Computed values

With PBEsol, we obtain for Zn$_{4}$MgO$_{5}$ (P3m1) (under uniaxial strain of +3% in the [1$\bar{1}$00] direction, other dimensions fixed) an avg. NN distance r$_{NN}$ of 1.994 angstrom, a shortest bond length from Zn to its first coordination sphere of 1.994 angstrom and a longest Zn–neighbour distance in the first coordination sphere of 2.004 angstrom.

Calculations on Al$_{2}$GaN$_{3}$ (P3m1) (ordered P3m1 structure with 33% unlike-atom pairs) with LDA yield a total energy with respect to the P3m1 configuration with 17% unlike-atom pairs of 1.025 meV per atom.